First-principles data

4H-silicon carbide, Be atom occupying a C lattice site, 4H polytype, charge +3, spin 1/2, on the quasi-cubic site of C, about C1 symmetry, nucleus: Si with 4 C at 1.87 to 1.89 Å, 3.07 Å from the atom with the most spin by PBEsol on HSE06 geometries (remark: the isotropic part lacks core polarization) → isotropic ²⁹Si hyperfine coupling a -33.6 MHz, axial ²⁹Si hyperfine coupling b (A∥ = a + 2b) -0.77 MHz